Calculated properties

A surface Ta atom (bonded to 5 N, and to F of the adsorbate; 0.5 Å below the adsorbate-free surface's top heavy atom; one of 3 alike) beside reacted ClF3 (split into Cl (on Ta) and 3 × F (on Ta)) on bare cubic TaN(100), distorted (coverage 0.65 per nm²) was studied in r2SCAN on r2SCAN+rVV10 geometries (remark: the thin slab distorts; the surface is metastable, as it has a lower form; other products may be lower), where its Bader charge on Ta in the ground state equals 2.19 e, its Bader charge of Ta with the core hole (hole charge included) equals 1.71 e and its max–min spread in initial-state Ta 4f7/2 chemical shifts among like atoms equals 0.12 eV.